DFT results

## rhombohedral KYTe$_2$ (R$\bar{3}$m)
r²SCAN+rVV10 results
r2SCAN Boltzmann-transport lattice thermal conductivity κ$_l$ along the best-conducting direction at 300 K: 4.20 W m⁻¹ K⁻¹